Simulation summary

According to DFT-r2SCAN, Ag on Ge's site in rutile GeO2 [P42/mnm] (net spin 0 μB at charge +1 and 1 μB at charge 0, in a metastable form at charge +1) (remark: such energies were too low in their lab check) has a vertical PL energy, conduction band electron captured by the defect at q = +1 of 1.48 eV and a vertical optical transition energy for hole ionization at q = +1 of 1.02 eV.
At the DD-r2SCAN level, a defect pair of Si-site Mg and Si-site Hf in β-trisilicon tetranitride [P6₃/m, #176] (overall spin moment 1 μB when the defect charge is +1, 0 μB when it is 0, metastable arrangement when it is 0) (remark: such values missed their lab check) shows a vertical PL energy, conduction band electron captured by the defect at q = +1 of 5.20 eV and a vertical optical transition energy for hole ionization at q = +1 of 1.76 eV.
According to HISS, Ga-site Pd in zinc-blende gallium(III) arsenide (spin magnetic moments of 2 and 3 μB in charge states +1 and 0, respectively) (remark: the spin is unsure; such values missed their lab check) has a vertical PL energy, conduction band electron captured by the defect at q = +1 of 1.55 eV and a vertical optical transition energy for hole ionization at q = +1 of 0.17 eV.
At the HISS level, vanadium (V, which isn't a vacancy) on Al's site in wurtzite AlN [P63mc] (net spin 1 μB at charge +1 and 2 μB at charge 0) (remark: such values missed their lab check) shows a vertical PL energy, conduction band electron captured by the defect at q = +1 of 3.29 eV, a vertical absorption energy for exciting an electron from the defect at charge 0 to the conduction band of 5.13 eV, an Eem^vert (h⁺ capture, initial q = 0) of 1.48 eV and a vertical optical transition energy for hole ionization at q = +1 of 3.32 eV.
According to HISS, O-site Cl in m-zirconium oxide (3-fold Zr-coordinated O site, mean distance 2.09 Å, total magnetic moment 1 μB for q = +2 and 0 μB for q = +1) (remark: one charge is never the lowest (negative U); such values missed their lab check) has a vertical PL energy, conduction band electron captured by the defect at q = +2 of 3.74 eV.
At the DFT-r2SCAN level, a defect pair of a vacancy on the O sublattice and Si-site C in α-quartz silicon dioxide [P3₂21, #154] (overall spin moment 0 μB when the defect charge is +2, 1 μB when it is +1, metastable arrangement when it is +2) (remark: one charge is never the lowest (negative U); such energies were too low in their lab check) shows a vertical PL energy, conduction band electron captured by the defect at q = +2 of 1.79 eV and a vertical optical transition energy for hole ionization at q = +2 of 4.81 eV.
According to HISS, Ga-site As in zinc-blende gallium(III) phosphide [F4̄3m, #216] (spin magnetic moments of 0 and 1 μB in charge states +2 and +1, respectively) (remark: the same atoms are lower as another defect; such values missed their lab check) has a vertical PL energy, conduction band electron captured by the defect at q = +2 of 1.22 eV, a vertical absorption energy for exciting an electron from the defect at charge +1 to the conduction band of 1.76 eV, an Eem^vert (h⁺ capture, initial q = +1) of 0.78 eV and a vertical optical transition energy for hole ionization at q = +2 of 1.32 eV.
According to DD-r2SCAN, B-site Fe in c-boron nitride (spin magnetic moments of 5 and 4 μB in charge states 0 and -1, respectively) (remark: such values missed their lab check) has a vertical PL energy, conduction band electron captured by the defect at q = 0 of 2.52 eV, a vertical absorption energy for exciting an electron from the defect at charge -1 to the conduction band of 3.36 eV, an Eem^vert (h⁺ capture, initial q = -1) of 3.32 eV and a vertical optical transition energy for hole ionization at q = 0 of 4.15 eV.